Computed values

crystal	space group	system	observed	method	remark	result
CdGePAs	Pc	-	-	DFT-PBEsol	doubtful: the gap is so narrow that the bands may be inverted	harmonic mean of the directional hole effective masses 0.058 mₑ
C10H2I2O2S2	P21/c	-	-	optB88-vdW	-	harmonic mean of the directional hole effective masses 1.481 mₑ
W2Mo2S2Te5Se	Cm	-1.5% (001) biaxial strain	-	r2SCAN+D3(BJ)	-	harmonic mean of the directional hole effective masses 1.145 mₑ; energy relative to the unstrained structure 6.336 meV per atom; average in-plane stress (σxx + σyy)/2 (tensile > 0) -2.866 GPa
Cd3Mg2STe4	Cm	-	-	DFT-r2SCAN	doubtful	harmonic mean of the directional hole effective masses 0.361 mₑ
ZrSSe	P63mc	-	-	rev-vdW-DF2	-	harmonic mean of the directional hole effective masses 0.310 mₑ; G_VRH 20.39 GPa; Young's modulus E in the Hill approximation 51.12 GPa; single-crystal elastic constant C11 118.8 GPa; single-crystal elastic constant C12 25.77 GPa
LiInTe2	I-42d	on the lattice of LiGaTe2	-	DFT-PBEsol	-	harmonic mean of the directional hole effective masses 0.321 mₑ
Mg3Cd2Zn3O8	Cm	under an applied pressure of 6 GPa	-	DFT-PBEsol	doubtful	harmonic mean of the directional hole effective masses 0.815 mₑ
SiCl2F3At	Cmce	under an applied pressure of 0.5 GPa	-	rVV10	-	harmonic mean of the directional hole effective masses 1.209 mₑ
Mg2GaVO6	R3	-	-	DFT-PBEsol	-	harmonic mean of the directional hole effective masses 1.210 mₑ; G_VRH 72.81 GPa; Young's modulus E in the Hill approximation 189.9 GPa; single-crystal elastic constant C11 300.3 GPa; single-crystal elastic constant C12 136.2 GPa
RbK4AuAs2	R-3m	-	-	DFT-HSE06	doubtful	harmonic mean of the directional hole effective masses 0.861 mₑ
RbBr (rubidium bromide)	R3m	-	-	r2SCAN+D3(BJ)-ATM	-	harmonic mean of the directional hole effective masses 1.593 mₑ
MoSe2 (molybdenum(IV) selenide)	P-6m2	under an applied pressure of 1.5 GPa	MoSe2 (phase not stated): hole mass 0.75 m_e (monolayer, spin-resolved, heavier of two spin-split valence bands)	r2SCAN+D3(BJ)	-	harmonic mean of the directional hole effective masses 1.173 mₑ; median optical transition energy 3.915 eV
Au2CdSnS4	Pmn21	on the lattice of Au2CdGeS4	-	DFT-PBEsol	-	harmonic mean of the directional hole effective masses 0.732 mₑ
PtO2	-	sheet, on the lattice of SnO2	-	DFT (LDA)	-	harmonic mean of the directional hole effective masses 3.719 mₑ
Al4ZrGeS10	Amm2	-	-	LAK	-	harmonic mean of the directional hole effective masses 0.593 mₑ
orthorhombic BeSiN2	Pna21	-0.5% biaxial strain in the (010) plane	-	TASK	-	harmonic mean of the directional hole effective masses 0.743 mₑ
Ga2Se2Te	I41md	-0.5% (100) biaxial strain	-	DFT-r2SCAN	-	harmonic mean of the directional hole effective masses 0.473 mₑ; energy relative to the unstrained structure 0.361 meV per atom; average in-plane stress (σxx + σyy)/2 (tensile > 0) -0.297 GPa
Pb2CdI6	P-31m	-	-	TASK	-	harmonic mean of the directional hole effective masses 0.775 mₑ
2H-strontium nickelate	-	under an applied pressure of 9 GPa	-	r2SCAN+rVV10	-	harmonic mean of the directional hole effective masses 3.395 mₑ
BaAu2SiSe4	I222	-	-	LAK	-	harmonic mean of the directional hole effective masses 0.682 mₑ
C26H26Br2N2O3	P-1	-	-	MS0	doubtful	harmonic mean of the directional hole effective masses 2.261 mₑ
Mg2Sn2P3As	C2	-	-	MN15-L	-	harmonic mean of the directional hole effective masses 0.347 mₑ
InBr3 (indium tribromide)	-	2D sheet	-	DFT (LDA)	-	harmonic mean of the directional hole effective masses 0.854 mₑ
Al2MoO6	P-31m	-	-	DFT-r2SCAN	-	harmonic mean of the directional hole effective masses 0.792 mₑ
CsB3S5	P1	uniaxially strained by +3% along [100], zero transverse strain	-	optB88-vdW	doubtful	harmonic mean of the directional hole effective masses 2.245 mₑ
CdMnSSe	Pmm2	-	-	DFT-r2SCAN	-	harmonic mean of the directional hole effective masses 0.559 mₑ; maximum site-projected spin moment 4.327 μ_B
CsNaInBi	R3m	-	-	BEEF-vdW	-	harmonic mean of the directional hole effective masses 0.397 mₑ
MgSbS2I	C2/m	-	-	DFT-r2SCAN	-	harmonic mean of the directional hole effective masses 0.711 mₑ
Pb2HgS2Te	I-4m2	-	-	DFT-PBEsol	-	harmonic mean of the directional hole effective masses 0.515 mₑ
LiS (dilithium disulfide)	P63/mmc	-	-	DFT-r2SCAN	-	harmonic mean of the directional hole effective masses 0.922 mₑ
CaTiCl6	R-3m	-	-	DFT-r2SCAN	-	harmonic mean of the directional hole effective masses 4.675 mₑ
LuAgMo2O8	P-3m1	-	-	DFT-PBEsol	doubtful	harmonic mean of the directional hole effective masses 8.081 mₑ